Computed values

r²SCAN+rVV10 run on isolated Fe atom on substrate-free 1H-WS2 single layer with a same-side S vacancy pair on nearest-neighbour sites of the upper face (remark: this method missed its lab check) finished: Eb at the lowest-energy site, relative to the free atom (positive = bound) = 3.85 eV, relative energy of the permeation transition state (reference: isolated atom) = -0.16 eV, energy change on moving one Fe atom from the bulk to its most stable site = 1.04 eV, transition-state energy of through-layer migration, bulk iron as reference = 4.72 eV, energy at the most stable site relative to an adatom on the pristine sheet = -2.19 eV, energy relative to an adatom on the pristine sheet at the transition state for passing through = 1.49 eV